Simulation summary

## Ru3 Sc5 (P6$_3$/mcm), (10$\bar{1}$2) face
r2SCAN results
surface energy: 1.33 J/m^2

## Hf8 Mg15 O32 Pt1 (P1), (100) face
r2SCAN results
surface energy: 0.85 J/m^2

## Ge1 Si3 Ti2 (C222$_1$), (001) face
PBEsol results
surface energy: 2.04 J/m^2

## N1 Ta2 Ti1 (P4/nmm), (210) face
r2SCAN results
surface energy: 2.34 J/m^2

## Be2 Ti3 (P4/mbm), (201) face
r2SCAN results
surface energy: 1.86 J/m^2

## Ce2 Ni1 Ru1 (P2$_1$/c), (11$\bar{1}$) face, spin-restricted
r2SCAN results
surface energy: 1.09 J/m^2

## O6 Si2 Sn1 (C2/c), (100) face
r2SCAN results
surface energy: 1.05 J/m^2

## Al2 Se1 Te2 (Cc), (310) face
r2SCAN+rVV10 results
remark: may be polar
surface energy: 0.52 J/m^2

## NbCoSn (F-43m), (100) surface, no spin
r2SCAN results
surface energy: 2.44 J/m^2

## Bi1 Sc2 Te1 (P6$_3$/mmc), (20$\bar{2}$1) face
r2SCAN results
surface energy: 0.70 J/m^2

## Pd6Al (R-3m), (0001) surface
r2SCAN results
surface energy: 1.56 J/m^2

## Ge1 Na1 P1 (P6$_3$mc), (10$\bar{1}$3) face
r2SCAN+rVV10 results
remark: may be polar
surface energy: 0.84 J/m^2

## As1 Mg1 P1 Sn1 (I2$_1$2$_1$2$_1$), (013) face
r2SCAN results
surface energy: 0.78 J/m^2

## Cd3 Se4 Te1 Zn2 (Imm2), (010) face
r2SCAN+rVV10 results
surface energy: 0.45 J/m^2

## Au1 Hf7 O16 (P1), (10$\bar{1}$) face
r2SCAN results
remark: may be polar
surface energy: 1.38 J/m^2

## AgCdInPo3 (Cm), (100) surface
r2SCAN results
surface energy: 0.26 J/m^2

## Au4 La2 Pd3 (Cmcm), (010) face
r2SCAN results
surface energy: 1.11 J/m^2

## Al4 Fe5 Si1 (C2/m), (010) face
r2SCAN results
surface energy: 1.80 J/m^2

## La4TeS3 (R-3m), (01-15) surface
r2SCAN results
surface energy: 0.78 J/m^2

## Na1 Si1 (C2/c), (001) face
r2SCAN+rVV10 results
surface energy: 0.43 J/m^2

## Al2 As1 Sb1 (P$\bar{4}$m2), (113) face
r2SCAN+rVV10 results
surface energy: 0.91 J/m^2

## monoclinic ZnAs$_2$, (210) face
r2SCAN results
surface energy: 0.51 J/m^2

## Bi16 Ge1 O40 S7 (P1), (1$\bar{2}$1) face
r2SCAN results
surface energy: 0.45 J/m^2

## CuMn2O5 (C2/c), (100) surface
r2SCAN+U results
surface energy: 0.92 J/m^2